{"compound": "shorted metal-ferroelectric-metal structure of Pca2_1 Hf0.5Zr0.5O2(001) with Ti-terminated TiN(111) as top and bottom electrodes", "system": "8 cation planes thick, ordered alloy, rock-salt TiN strained to fit the film, single domain, polarization counted from cubic fluorite, with Ge in place of all the outermost cations at its top interface, polarized toward the top interface", "method": "PBEsol on r²SCAN+rVV10 geometries", "remark": "not checked against measurements; an interface reacted", "through-thickness electric field in the film (positive along P, negative against it) [MV/cm]": 3.9}
{"compound": "wurtzite Al0.67Sc0.33N(0001) thin-film capacitor with its top and bottom Mo(110) electrodes shorted together", "system": "8 cation planes thick, ordered alloy with zigzag chains of the rarer cation, bcc Mo strained to fit the film, single domain, with 1/3 O added for each outermost cation at its top interface, polarized away from the top interface", "method": "TASK on r²SCAN+rVV10 geometries", "remark": "not checked against measurements; an interface reacted", "through-thickness electric field in the film (positive along P, negative against it) [MV/cm]": -0.2}